Crystal & Symmetry & Method & Computed least direct gap with spin-orbit coupling [eV] \\
\hline
Ba$_4$Ta$_2$O$_9$ & P$\bar{3}$c1 & r²SCAN & 4.30 \\
BaCu$_2$Sb$_2$Se$_6$ & P$\bar{1}$ & r2SCAN+rVV10 & 0.62 \\
BaBiAsO$_6$ & P312 & r²SCAN & 2.32 \\
Cs$_3$Tl(SeO$_3$)$_2$ & P$\bar{3}$m1 & r²SCAN & 2.85 \\
K8Au6O & R-3 & r²SCAN & 0.97 \\
K$_3$Hg$_2$Cl$_7$ & I4/mmm & r2SCAN+rVV10 & 2.17 \\
BeSn2Br6 & C2/c & r2SCAN+rVV10 & 3.13 \\
La$_4$O$_4$Te$_3$ & Amm2 & r²SCAN & 1.22 \\
tetragonal CaAgBiF₆ & P4₂nm, #102 & r²SCAN & 3.13 \\
K3NaTh2Te6 & C2/m & r2SCAN+rVV10 & 1.39 \\
SnGeO$_3$ & R$\bar{3}$ & r²SCAN & 2.63 \\
C$_6$H$_{10}$Cl$_4$N$_2$Pt & P2$_1$/c & r2SCAN+rVV10 & 2.43 \\
SrLaCuTe$_3$ & Pnma & r2SCAN+rVV10 & 0.87 \\
PbC$_{10}$N$_2$H$_8$Br$_2$ & C2/m & r2SCAN+rVV10 & 2.39 \\
LiZrIrGe & F$\bar{4}$3m & r²SCAN & 2.20 \\
RbLiMgPo$_2$ & I$\bar{4}$m2 & r2SCAN+rVV10 & 1.32 \\
Na$_6$HgCl$_8$ & Fm$\bar{3}$m & r²SCAN & 3.14 \\
BiAuS2 & Cm & r2SCAN+rVV10 & 0.82 \\
TaCu$_3$Po$_4$ & P$\bar{4}$3m & r2SCAN+rVV10 & 1.13 \\
RbHgTlTe & F-43m & r2SCAN+rVV10 & 0.98 \\
CsYZnTe$_2$Se & Cmcm & r2SCAN+rVV10 & 1.53 \\
RbAu(SeO$_4$)$_2$ & P$\bar{1}$ & r²SCAN & 2.54 \\
PbMgCdCl$_6$ & P$\bar{3}$1c & r2SCAN+rVV10 & 3.52 \\
Cs$_3$H$_2$I & P$\bar{3}$m1 & r2SCAN+rVV10 & 2.93 \\
NaLi2TaO4 & I-42m & r²SCAN & 6.16 \\
NaGaTa(PO$_4$)$_3$ & R3c & r²SCAN & 3.85 \\
Tl$_2$PbI$_2$Br$_2$ & I4/mmm & r2SCAN+rVV10 & 1.37 \\
K3BiTe3 & P213 & r2SCAN+rVV10 & 1.40 \\
Li$_2$SrHfF$_8$ & I$\bar{4}$ & r²SCAN & 7.84 \\
PaBr11 & P-1 & r2SCAN+rVV10 & 1.89 \\
K$_3$Ac$_2$BiSe$_6$ & C2/m & r2SCAN+rVV10 & 2.42 \\
Tl3La2YS6 & C2/m & r2SCAN+rVV10 & 2.14 \\